{"formula": "zinc-blende BeS", "sg": "F-43m", "case": "Sn substituting for Be, 1 in 27", "xc": "PBEsol", "substitution energy E_sub [eV]": 4.8}
{"formula": "Cr3Ge", "sg": "Pm-3n", "case": "Ni substituting for Ge, 1 in 8", "xc": "r²SCAN", "substitution energy E_sub [eV]": 0.8}
{"formula": "sodium lithium yttrium fluoride (NaLiY2F8)", "sg": "Cmcm, no. 63", "case": "chlorine substituting for fluorine (ClF) (next to 1 Na and 2 Y), 1 in every 16 substituted", "xc": "SevenNet-l3i5 (machine-learned potential)", "substitution energy E_sub [eV]": 2.9}
{"formula": "ordered Sc0.5Al0.5N", "sg": "Pm, no. 6", "case": "phosphorus substituting for nitrogen (PN) (site 3 of 6), 1 in every 12 substituted", "xc": "HSE06", "remark": "doubtful: it includes the strain energy of another functional's geometry", "substitution energy E_sub [eV]": 4.4}